At the HISS level, a Ga dangling bond (backed by two As and one O) with Si in place of the Ga near the interface of Al2O3 on cation-terminated In0.5Ga0.5As(001) (0.3 Å into the In0.5Ga0.5As from interface 2, the lower cation-terminated (001) face of In0.5Ga0.5As against Al2O3) (remark: one site in one model; a hybrid's energy for a metal is a doubtful reference; not checked against measurements) shows a passivation reaction energy (negative if exothermic) exchanging atoms with Si and α-Ga (Fermi level at mid-gap of In0.5Ga0.5As) of 0.08 eV.